Computed values

formula & symmetry & system & functional & remark & result \\
\hline
Ag & Fm-3m & free-standing 0.71 nm thick (111) film, 3 atomic layers, with 6.9 Cl atoms/nm² adsorbed in an ordered layer on the top face, 300 K, current along [10-1] & RPBE on rescaled r2SCAN geometries & not checked against measurements; the adsorbed atoms are so close that they probably repel and overlap & ballistic conductance per unit width 5.79 G₀/nm; ballistic conductance per unit area 0.616 ×10¹⁵ S/m²; ratio of ballistic conductance per cross-sectional area to that of the bulk 0.711; electrical conductivity normalized to the bulk value for the same constant relaxation time 0.465; ballistic conductance relative to the clean film along the same crystal direction 0.679 \\
OsAl & Pm-3m & isolated 0.43 nm thick (111) slab, 5 atomic layers, Al-terminated on both sides, T = 300 K, transport along [10-1] & PBEsol on rescaled r2SCAN geometries & not checked against measurements; functionals differ widely on its moments & ballistic conductance per unit width 5.88 G₀/nm; ballistic conductance per unit area 1.05 ×10¹⁵ S/m²; ratio of ballistic conductance per cross-sectional area to that of the bulk 0.769; electrical conductivity normalized to the bulk value for the same constant relaxation time 0.472 \\
rhodium silicide & Pnma & isolated 1.91 nm thick (001) slab, 24 atomic layers thick, terminated on each side by Si 0.93 Å above the next Rh plane before relaxation, current in the [100] direction at 300 K & DFT-r2SCAN & not checked against measurements & conductance per unit width in the ballistic limit (Fermi energy shifted by -0.2 eV) 3.44 G₀/nm; conductance per unit width in the ballistic limit (Fermi energy shifted by -0.1 eV) 2.26 G₀/nm; conductance per unit width in the ballistic limit (Fermi energy shifted by +0.1 eV) 3.42 G₀/nm; conductance per unit width in the ballistic limit (Fermi energy shifted by +0.2 eV) 4.63 G₀/nm \\
ditantalum nitride & P-3m1 & isolated 0.49 nm thick (0001) slab, 3 atomic layers thick, terminated on each side by Ta 1.26 Å above the next N plane before relaxation, current in the [1-100] direction at 300 K & DFT-r2SCAN & not checked against measurements & ballistic conductance per unit width 5.98 G₀/nm; ballistic conductance per unit area 0.946 ×10¹⁵ S/m²; ratio of ballistic conductance per cross-sectional area to that of the bulk 1.34; electrical conductivity normalized to the bulk value for the same constant relaxation time 1.26 \\
Pt & Fm-3m & free-standing 0.68 nm thick (111) film, 3 atomic layers, with 7.5 F atoms/nm² adsorbed in an ordered layer on the top face, 300 K, current along [1-21] & PBEsol + non-self-consistent spin-orbit coupling & not checked against measurements & conductance per unit width in the ballistic limit (Fermi energy shifted by -0.2 eV) 11.9 G₀/nm; conductance per unit width in the ballistic limit (Fermi energy shifted by -0.1 eV) 12.7 G₀/nm; conductance per unit width in the ballistic limit (Fermi energy shifted by +0.1 eV) 11.1 G₀/nm; conductance per unit width in the ballistic limit (Fermi energy shifted by +0.2 eV) 10.7 G₀/nm \\
titanium disilicide & Cmcm & isolated 2.93 nm thick (010) slab, 21 atomic layers thick, terminated on each side by Si 1.99 Å above the next Ti plane before relaxation, current in the [100] direction at 300 K & RPBE on rescaled r2SCAN geometries & not checked against measurements & conductance per unit width in the ballistic limit (Fermi energy shifted by -0.2 eV) 16.8 G₀/nm; conductance per unit width in the ballistic limit (Fermi energy shifted by -0.1 eV) 15.9 G₀/nm; conductance per unit width in the ballistic limit (Fermi energy shifted by +0.1 eV) 14.6 G₀/nm; conductance per unit width in the ballistic limit (Fermi energy shifted by +0.2 eV) 14.0 G₀/nm \\
ScAl & Pm-3m & free-standing 0.95 nm thick (110) film, 4 atomic layers, 300 K, current along [1-10] & DFT-r2SCAN & not checked against measurements & conductance per unit width in the ballistic limit (Fermi energy shifted by -0.2 eV) 3.86 G₀/nm; conductance per unit width in the ballistic limit (Fermi energy shifted by -0.1 eV) 4.50 G₀/nm; conductance per unit width in the ballistic limit (Fermi energy shifted by +0.1 eV) 5.29 G₀/nm; conductance per unit width in the ballistic limit (Fermi energy shifted by +0.2 eV) 5.67 G₀/nm \\
Co & P63/mmc & free-standing 0.79 nm thick (0001) film, 4 atomic layers, with 9.6 F atoms/nm² adsorbed in an ordered layer on the top face, 300 K, current along [11-20] & RPBE on rescaled PBEsol geometries & not checked against measurements; a lower magnetic state may have been missed & ballistic conductance per unit width 9.03 G₀/nm; ballistic conductance per unit area 0.862 ×10¹⁵ S/m²; ratio of ballistic conductance per cross-sectional area to that of the bulk 0.809; electrical conductivity normalized to the bulk value for the same constant relaxation time 0.753; majority-spin fraction of the ballistic conductance 46 %; ballistic conductance relative to the clean film along the same crystal direction 0.772 \\
diplatinum silicide & I4/mmm & isolated 1.89 nm thick (001) slab, 13 atomic layers, Si-terminated on both sides, T = 300 K, transport along [110] & PBEsol + non-self-consistent spin-orbit coupling on rescaled r2SCAN geometries & not checked against measurements & ballistic conductance per unit width 10.6 G₀/nm; ballistic conductance per unit area 0.437 ×10¹⁵ S/m²; ratio of ballistic conductance per cross-sectional area to that of the bulk 0.849; electrical conductivity normalized to the bulk value for the same constant relaxation time 0.495 \\
ditungsten nitride & I41/amd & isolated 0.43 nm thick (100) slab, at 300 K, for charge transport in the [010] direction in a slab of 2 atomic planes & RPBE on rescaled r2SCAN geometries & not checked against measurements & conductance per unit width in the ballistic limit (Fermi energy shifted by -0.2 eV) 6.53 G₀/nm; conductance per unit width in the ballistic limit (Fermi energy shifted by -0.1 eV) 6.34 G₀/nm; conductance per unit width in the ballistic limit (Fermi energy shifted by +0.1 eV) 5.44 G₀/nm; conductance per unit width in the ballistic limit (Fermi energy shifted by +0.2 eV) 4.18 G₀/nm \\
zirconium nitride & Fm-3m & isolated 2.98 nm thick (100) slab, at 300 K, for charge transport in the [001] direction in a slab of 13 atomic planes & DFT-r2SCAN & not checked against measurements & ballistic conductance per unit width 36.8 G₀/nm; ballistic conductance per unit area 0.956 ×10¹⁵ S/m²; ratio of ballistic conductance per cross-sectional area to that of the bulk 0.911; electrical conductivity normalized to the bulk value for the same constant relaxation time 0.831 \\
Cu3Al & Pmmn & isolated 0.45 nm thick (001) slab, [100] transport at 300 K, Al/Cu termination on both sides with the cut 0.77 Å above the next Cu layer, 4 atomic layers, axes chosen so that a is shorter than b & PBEsol on rescaled r2SCAN geometries & not checked against measurements & ballistic conductance per unit width 6.62 G₀/nm; ballistic conductance per unit area 1.15 ×10¹⁵ S/m²; ratio of ballistic conductance per cross-sectional area to that of the bulk 1.09; electrical conductivity normalized to the bulk value for the same constant relaxation time 0.993 \\
Al3Hf & I4/mmm & isolated 1.17 nm thick (112) slab, D0₂₂ (tI8) phase, 5-atomic-layer film, temperature 300 K, current flowing along [11-1] & PBEsol + non-self-consistent spin-orbit coupling on rescaled r2SCAN geometries & not checked against measurements & ballistic conductance per unit width 6.01 G₀/nm; ballistic conductance per unit area 0.397 ×10¹⁵ S/m²; ratio of ballistic conductance per cross-sectional area to that of the bulk 0.828; electrical conductivity normalized to the bulk value for the same constant relaxation time 0.502 \\
tantalum nitride & P-6m2 & isolated 2.94 nm thick (11-20) slab, at 300 K, for charge transport in the [0001] direction in a slab of 20 atomic planes & DFT-r2SCAN & not checked against measurements; magnetic here, unlike the bulk, perhaps spuriously & ballistic conductance per unit width 5.83 G₀/nm; ballistic conductance per unit area 0.154 ×10¹⁵ S/m²; ratio of ballistic conductance per cross-sectional area to that of the bulk 6.52; electrical conductivity normalized to the bulk value for the same constant relaxation time 6.26; majority-spin fraction of the ballistic conductance 52 % \\
dinickel silicide & Pnma & isolated 0.74 nm thick (100) slab, 18-layer slab, Ni-terminated on both sides, outermost Ni–Ni interlayer spacing 0.63 Å before relaxation, transport along [010] at 300 K & PBEsol on rescaled r2SCAN geometries & not checked against measurements & conductance per unit width in the ballistic limit (Fermi energy shifted by -0.2 eV) 8.34 G₀/nm; conductance per unit width in the ballistic limit (Fermi energy shifted by -0.1 eV) 7.24 G₀/nm; conductance per unit width in the ballistic limit (Fermi energy shifted by +0.1 eV) 6.12 G₀/nm; conductance per unit width in the ballistic limit (Fermi energy shifted by +0.2 eV) 5.30 G₀/nm \\
Pd2Al3 & P-3m1 & isolated 1.48 nm thick (11-20) slab, at 300 K, for charge transport in the [1-100] direction in a slab of 7 atomic planes & DFT-r2SCAN & not checked against measurements & conductance per unit width in the ballistic limit (Fermi energy shifted by -0.2 eV) 9.95 G₀/nm; conductance per unit width in the ballistic limit (Fermi energy shifted by -0.1 eV) 10.2 G₀/nm; conductance per unit width in the ballistic limit (Fermi energy shifted by +0.1 eV) 9.12 G₀/nm; conductance per unit width in the ballistic limit (Fermi energy shifted by +0.2 eV) 9.49 G₀/nm \\
nickel monosilicide & Pnma & isolated 1.28 nm thick (100) slab, 20-atomic-layer slab, both surfaces Si-terminated, unrelaxed spacing of 0.87 Å to the subsurface Ni layer, ordered H adlayer (5.4 atoms/nm²) on the top surface, T = 300 K, transport along [010] & DFT-r2SCAN & not checked against measurements & ballistic conductance per unit width 6.87 G₀/nm; ballistic conductance per unit area 0.416 ×10¹⁵ S/m²; ratio of ballistic conductance per cross-sectional area to that of the bulk 0.734; electrical conductivity normalized to the bulk value for the same constant relaxation time 0.500; ballistic conductance relative to the clean film along the same crystal direction 0.806 \\
CuAl2 & I4/mcm & free-standing 0.8 nm thick (100) film, 8 atomic layers, both faces Al-terminated and cut 1.09 Å above the next Al layer, with 3.5 O atoms/nm² adsorbed in an ordered layer on the top face, 300 K, current along [010] & DFT-r2SCAN & not checked against measurements; partly reconstructed from the ideal cut & conductance per unit width in the ballistic limit (Fermi energy shifted by -0.2 eV) 5.75 G₀/nm; conductance per unit width in the ballistic limit (Fermi energy shifted by -0.1 eV) 5.47 G₀/nm; conductance per unit width in the ballistic limit (Fermi energy shifted by +0.1 eV) 5.86 G₀/nm; conductance per unit width in the ballistic limit (Fermi energy shifted by +0.2 eV) 5.83 G₀/nm \\
Ru2Al3 & I4/mmm & isolated 0.44 nm thick (110) slab, at 300 K, for charge transport in the [1-1-1] direction in a slab of 2 atomic planes & RPBE on rescaled r2SCAN geometries & not checked against measurements; functionals differ widely on its moments & ballistic conductance per unit width 3.23 G₀/nm; ballistic conductance per unit area 0.568 ×10¹⁵ S/m²; ratio of ballistic conductance per cross-sectional area to that of the bulk 1.77; electrical conductivity normalized to the bulk value for the same constant relaxation time 1.33 \\
cobalt monosilicide & P213 & isolated 0.76 nm thick (111) slab, 12-layer film with dissimilar terminations: Co on top, cut 0.71 Å above the Si layer below it, 3 F/nm² ordered on the top surface, at 300 K with current in the [1-21] direction & DFT-r2SCAN & not checked against measurements; magnetic here, unlike the bulk, perhaps spuriously; functionals differ widely on its moments & conductance per unit width in the ballistic limit (Fermi energy shifted by -0.2 eV) 1.25 G₀/nm; conductance per unit width in the ballistic limit (Fermi energy shifted by -0.1 eV) 1.21 G₀/nm; conductance per unit width in the ballistic limit (Fermi energy shifted by +0.1 eV) 2.32 G₀/nm; conductance per unit width in the ballistic limit (Fermi energy shifted by +0.2 eV) 2.88 G₀/nm \\
Al3Ir & P63/mmc & isolated 0.64 nm thick (11-20) slab, at 300 K, for charge transport in the [1-100] direction in a slab of 3 atomic planes & PBEsol + non-self-consistent spin-orbit coupling on rescaled r2SCAN geometries & not checked against measurements & ballistic conductance per unit width 4.32 G₀/nm; ballistic conductance per unit area 0.522 ×10¹⁵ S/m²; ratio of ballistic conductance per cross-sectional area to that of the bulk 2.00; electrical conductivity normalized to the bulk value for the same constant relaxation time 1.51 \\
osmium monosilicide & Pm-3m & isolated 0.83 nm thick (110) slab, at 300 K, for charge transport in the [001] direction in a slab of 4 atomic planes & RPBE on rescaled r2SCAN geometries & not checked against measurements & ballistic conductance per unit width 8.12 G₀/nm; ballistic conductance per unit area 0.749 ×10¹⁵ S/m²; ratio of ballistic conductance per cross-sectional area to that of the bulk 1.64; electrical conductivity normalized to the bulk value for the same constant relaxation time 0.959 \\
hafnium nitride & Fm-3m & isolated 2.25 nm thick (100) slab, at 300 K, for charge transport in the [011] direction in a slab of 10 atomic planes & PBEsol on rescaled r2SCAN geometries & not checked against measurements & ballistic conductance per unit width 30.5 G₀/nm; ballistic conductance per unit area 1.05 ×10¹⁵ S/m²; ratio of ballistic conductance per cross-sectional area to that of the bulk 0.901; electrical conductivity normalized to the bulk value for the same constant relaxation time 0.795 \\
tungsten disilicide & I4/mmm & isolated 1.14 nm thick (110) slab, 5 atomic layers thick, top surface covered by an ordered oxygen overlayer at 5.6 atoms nm⁻², T = 300 K, current ∥ [1-1-1] & PBEsol on rescaled r2SCAN geometries & not checked against measurements & conductance per unit width in the ballistic limit (Fermi energy shifted by -0.2 eV) 6.65 G₀/nm; conductance per unit width in the ballistic limit (Fermi energy shifted by -0.1 eV) 6.23 G₀/nm; conductance per unit width in the ballistic limit (Fermi energy shifted by +0.1 eV) 5.24 G₀/nm; conductance per unit width in the ballistic limit (Fermi energy shifted by +0.2 eV) 4.66 G₀/nm \\